First-principles data

We ran a symmetry test for piezoelectricity on Ba$_{2}$ZnO$_{3}$ (Cmcm, #63) and found that its max. harvester FoM e$_{31}$,f²/ε is 0.0 GPa, its hydrostatic charge constant (d$_{h}$) is 0.0 pC/N, its maximum shear-mode piezoelectric charge coefficient is 0.0 pC/N and its maximum thickness-shear mode (TSM) coupling k² is 0.0 %. When NaInS$_{2}$ (R$\bar{3}$m, #166) is calculated with a symmetry test for piezoelectricity, the max. harvester FoM e$_{31}$,f²/ε is 0.0 GPa, the hydrostatic charge constant (d$_{h}$) is 0.0 pC/N, the maximum shear-mode piezoelectric charge coefficient is 0.0 pC/N and the maximum thickness-shear mode (TSM) coupling k² is 0.0 %. We ran a symmetry test for piezoelectricity on ZrO2 (Pbcm) and found that its max. harvester FoM e$_{31}$,f²/ε is 0.0 GPa, its hydrostatic charge constant (d$_{h}$) is 0.0 pC/N, its maximum shear-mode piezoelectric charge coefficient is 0.0 pC/N and its maximum thickness-shear mode (TSM) coupling k² is 0.0 %.